Computed values

the reaction CHCCHCCCH* → CHCCCHCC* + H* on Ru(10-11); rev-vdW-DF2 (remark: this method missed its lab check); barrier height from the adsorbed reactant to the transition state 0.78 eV
the reaction HCHO* → HCO* + H* on Mo(111); RPBE//rev-vdW-DF2; barrier height from the adsorbed reactant to the transition state 0.57 eV; transition-state energy relative to the gas-phase reactant -0.92 eV